Computed values

crystal, space group, case, theory, D(E) averaged from about 0.2 eV below to about 0.2 eV above EF [states/eV per atom]
(100)-oriented TiTaSb surface, "I4/mmm, no. 139", 6.0 Å film, DFT (PBEsol), 1.145
(100)-oriented La₈AgSn₂ surface, "C2/m, no. 12", 9.4 Å film, DFT (PBEsol), 1.130